First-principles data

Within RPBE//rev-vdW-DF2, the reaction Ti(N(CH3)2)2(NH2)(Cp)* + H* → Ti(N(CH3)2)(NH2)(Cp)* + HN(CH3)2* on N/Ti-terminated TiN(100) (remark: this method puts whole depositions too far uphill) is found to have an energy change of the surface reaction, each species adsorbed on its own of -1.56 eV. The reaction O-H* + Ru(C6H6)(chd) → O-Ru(C6H6)(chd·H)* (Ru(C6H6)(chd) = (benzene)(1,3-cyclohexadiene)ruthenium) on amorphous HfO2 with 6.7 OH per nm² (1.19 nm² cell) was studied in r²SCAN+rVV10 (remark: not checked against measurements; one patch of a glass that a learned potential made), where its reaction energy to the adsorbed products, relative to the separated reactants equals -0.74 eV. Within optB88-vdW//rev-vdW-DF2, (CH3)3CNH2* → CH3C(CH2)(CH3)NH2* + H* on W(110) (remark: not checked against measurements) is found to have an energy change of the surface reaction, each species adsorbed on its own of -0.55 eV. Within HSE06-D3(BJ)//r²SCAN+rVV10, the reaction O-H* + O-GaEt2* → (O)2GaEt* + C2H6 (later ligand exchange; following O-H* + GaEt3 → O-GaEt2* + C2H6; the grafted Ga is bonded to one O and one OH of the surface) on amorphous SiO2 with 4.1 OH per nm² (1.45 nm² cell) (remark: not checked against measurements; one patch of a glass that a learned potential made) is found to have a ΔE to the non-interacting products (reaction energy) of -0.27 eV, a ΔE(ads. products), pre-desorption reaction energy of -0.52 eV and an energy of desorption of the gaseous product of 0.24 eV. Within r²SCAN+rVV10//rev-vdW-DF2, the reaction CH2C* → CHC* + H* on Mo(111) (remark: not checked against measurements) is found to have an energy change of the surface reaction, each species adsorbed on its own of -0.82 eV. Within optB88-vdW//rev-vdW-DF2, the reaction H2* + F* → HF* + H* on Al-terminated γ-TiAl(110) (remark: not checked against measurements) is found to have an energy change of the surface reaction, each species adsorbed on its own of 0.81 eV. Within r²SCAN+rVV10//rev-vdW-DF2, the *Al(CH3CH(CH2)CH3)2 + *ScI3 → *Al(CH3CH(CH2)CH3)2I + *ScI2 step over the Al–Sc-terminated Al3Sc (111) facet (remark: this method puts whole depositions too far uphill; an adsorbate has partly split) is found to have an energy change of the surface reaction, each species adsorbed on its own of 0.85 eV. Within RPBE//rev-vdW-DF2, SiClN(CH3)2* → N(CH3)2* + SiCl* on Co/Si-terminated CoSi(100) (remark: not checked against measurements) is found to have an energy change of the surface reaction, each species adsorbed on its own of 0.18 eV. Within rev-vdW-DF2, the reaction H2O* + O* → 2 OH* on Al-terminated Al3Ta(110) (remark: not checked against measurements) is found to have an energy change of the surface reaction, each species adsorbed on its own of -0.82 eV. Within rev-vdW-DF2//r²SCAN+rVV10, the reaction O-H* + Hf(NMe2)4 → O-Hf(NMe2)3* + HNMe2 (Hf(NMe2)4 = tetrakis(dimethylamido)hafnium) at a full inhibitor layer of acetylacetone (enol) (bound by Hacac + OH* → C5H7O2* + H2O; 3.6 per nm²), less one molecule per cell, on a-Al2O3 (7.2 OH/nm²) (1.11 nm² periodic slab model) (remark: not checked against measurements; one patch of a glass that a learned potential made; the separated products may be too high; the slab has a lower form) is found to have a ΔE, separated reactants → separated products of -0.14 eV. Within optB88-vdW//rev-vdW-DF2, the reaction Ti(C2H4)Cl3* → TiCl3* + C2H4* on Al-terminated Al3Ti(110) (remark: this method puts whole depositions too far uphill) is found to have an energy change of the surface reaction, each species adsorbed on its own of 0.50 eV. Within rev-vdW-DF2//r²SCAN+rVV10, the reaction H* + H* → H2(g) (recombinative desorption) at neighbouring atoms of two dimers in one row (Si-H and Si-H) on otherwise pristine Si(001)-2×1 surface except for one As atom located just underneath the site (2.36 nm² simulation cell) (remark: not checked against measurements; a bare dimer is flat rather than buckled in some state) is found to have a ΔE to the non-interacting products (reaction energy) of 1.72 eV and a ΔE(ads. products), pre-desorption reaction energy of 2.26 eV. The reaction Si-O + NH3 → Si-NH2 + H-O of one molecule with one Si-O bond in amorphous silicon oxycarbide with 9% C and no H (modelled as Si42C10O64) (at one 1.66 Å bond picked as typical, with the attacked Si bonded to 3 O and 1 C, and the leaving O to 2 Si at an angle of 129° to the bond) was studied in rev-vdW-DF2 on r²SCAN+rVV10 geometries (remark: the same calculation in r2SCAN+rVV10 missed its lab check on reaction energies; the glass is a bond-switching model), where its energy change on reaction, starting from the free gas and the gas-free glass (negative when favoured) equals 1.11 eV. the reaction CH3C* → CH2C* + H* on Si-terminated ZrSi2(021) (axes c < a < b) was studied in optB88-vdW//rev-vdW-DF2 (remark: not checked against measurements), where its energy change of the surface reaction, each species adsorbed on its own equals 0.15 eV. Within r²SCAN+rVV10//rev-vdW-DF2, the formation of 2 CH3CC* from CH3C(C)C(C)CH3* on the Ru/Si termination of CsCl-type RuSi(110) (remark: not checked against measurements) is found to have an energy change of the surface reaction, each species adsorbed on its own of 0.96 eV. Within r²SCAN+rVV10//rev-vdW-DF2, the reaction AlH2(Cp)* → AlH2* + (Cp)* on Al-terminated θ-CuAl2(001) (remark: this method puts whole depositions too far uphill) is found to have an energy change of the surface reaction, each species adsorbed on its own of 0.00 eV.